Computed values

LDA gives Ca3NbAu4 (P4/mmm) a density of states within about 0.2 eV of the Fermi energy of 0.821 states/eV per atom.

BLYP gives Ta3Ti2W3 (Immm) a density of states within about 0.2 eV of the Fermi energy of 1.074 states/eV per atom.

r²SCAN predicts that CrAl3 (I4/mmm) (-2% strain applied along the [001] axis) (remark: not the ground state) has a density of states within about 0.2 eV of the Fermi energy of 0.315 states/eV per atom, a spin polarization P close to the Fermi level of -17.62 % and a maximum spin magnetic moment on a single atom of 2.823 μ_B.

MS-B86bl predicts that MgAu5Ag2 (I4/mmm) (+1.5% equibiaxial strain in (100), other strain components zero) has a density of states within about 0.2 eV of the Fermi energy of 0.291 states/eV per atom.

WC predicts that TaCo (P4/nmm) has a density of states within about 0.2 eV of the Fermi energy of 1.272 states/eV per atom, an average Fermi velocity of 2.018 10⁵ m/s, a spin polarization P close to the Fermi level of -62.34 % and a maximum spin magnetic moment on a single atom of 0.914 μ_B.

HSE03 predicts that LaZnAl2Ga (I4mm) has a density of states within about 0.2 eV of the Fermi energy of 0.200 states/eV per atom.

PBEsol predicts that MgHf4Co5 (P4/mmm) has a density of states within about 0.2 eV of the Fermi energy of 0.961 states/eV per atom.

r²SCAN gives L12 TiCo3 (-1.5% (110) biaxial strain) (remark: doubtful) a density of states within about 0.2 eV of the Fermi energy of 0.824 states/eV per atom, an average Fermi velocity of 2.846 10⁵ m/s, a spin polarization P close to the Fermi level of -91.78 %, a maximum spin magnetic moment on a single atom of 1.310 μ_B, a strain energy per atom of 6.739 meV atom⁻¹ and an average in-plane stress (tensile positive) of -6.003 GPa.

PBEsol predicts that Cu2GeSTe2 (Imm2) (+1.5% [100]/[010] shear strain) has a density of states within about 0.2 eV of the Fermi energy of 0.262 states/eV per atom, a strain energy per atom of 0.298 meV atom⁻¹ and a τ of 0.273 GPa.

r²SCAN+SOC predicts that PdAuCu3 (C2/c) (+4.5% [010]/[100] shear strain) has a density of states within about 0.2 eV of the Fermi energy of 0.297 states/eV per atom.

LDA predicts that Ca5Ga4Sn (P4/mmm) has a density of states within about 0.2 eV of the Fermi energy of 0.437 states/eV per atom.

r²SCAN predicts that RhCo5Ni4 (P3m1) (-1.5% (0001) biaxial strain) has a density of states within about 0.2 eV of the Fermi energy of 0.786 states/eV per atom, a spin polarization P close to the Fermi level of -63.18 % and a maximum spin magnetic moment on a single atom of 1.959 μ_B.

PBEsol predicts that OsRhPtNi (Pmmm) has a density of states within about 0.2 eV of the Fermi energy of 1.446 states/eV per atom and an average Fermi velocity of 3.083 10⁵ m/s.

rev-vdW-DF2 gives NbSn2SSe5 (P3m1) (external pressure of 3 GPa) a density of states within about 0.2 eV of the Fermi energy of 0.270 states/eV per atom.

HSE06 predicts that Hf2Zr6ON (Fm-3m) (+1% uniaxial strain along [110]) has a density of states within about 0.2 eV of the Fermi energy of 0.626 states/eV per atom.

AM05 predicts that VRuCoNi (Pmmm) (on the lattice of VRuCoPt) has a density of states within about 0.2 eV of the Fermi energy of 1.043 states/eV per atom, an average Fermi velocity of 2.543 10⁵ m/s, a spin polarization P close to the Fermi level of -14.98 % and a maximum spin magnetic moment on a single atom of 1.060 μ_B.

HSE06 gives Ru3Ir2Ni2 (R-3m) (-1% (10-10) biaxial strain) a density of states within about 0.2 eV of the Fermi energy of 0.817 states/eV per atom.

PBEsol predicts that MnFeCo2Ni4 (Pmm2) has a density of states within about 0.2 eV of the Fermi energy of 1.006 states/eV per atom, a spin polarization P close to the Fermi level of -9.03 % and a maximum spin magnetic moment on a single atom of 3.005 μ_B.

HSE06 predicts that Mn2Rh3Ge (P-3m1) (external pressure of 6 GPa) has a density of states within about 0.2 eV of the Fermi energy of 0.174 states/eV per atom, a spin polarization P close to the Fermi level of 18.91 % and a maximum spin magnetic moment on a single atom of 4.143 μ_B.

HISS gives Ca2Ir4InGe3 (P-4m2) (-2.4% uniaxial strain along [001]) a density of states within about 0.2 eV of the Fermi energy of 0.304 states/eV per atom, a strain energy per atom of 2.495 meV atom⁻¹ and a tension-positive uniaxial stress of -2.224 GPa.

WC predicts that FePtO3 (Cmmm) has a density of states within about 0.2 eV of the Fermi energy of 0.590 states/eV per atom, a spin polarization P close to the Fermi level of -90.68 % and a maximum spin magnetic moment on a single atom of 3.738 μ_B.

PBEsol gives Hg2Pt2Ga (C2/c) a density of states within about 0.2 eV of the Fermi energy of 0.298 states/eV per atom and an energy relative to the Immm phase of 12.67 meV atom⁻¹.

PBEsol gives Cr2W5 (C2/m) (+2.4% biaxial strain in the (010) plane, other dimensions held) a density of states within about 0.2 eV of the Fermi energy of 0.562 states/eV per atom, a strain energy per atom of 34.97 meV atom⁻¹ and an average in-plane stress (tensile positive) of 15.55 GPa.

r²SCAN gives infinite-layer SrCuO2 a density of states within about 0.2 eV of the Fermi energy of 0.175 states/eV per atom, an average Fermi velocity of 6.866 10⁵ m/s, a Hill shear modulus of 73.42 GPa, a Young's modulus E in the Hill approximation of 183.9 GPa, a second-order elastic constant C11 of 271.4 GPa and a second-order elastic constant C12 of 123.4 GPa.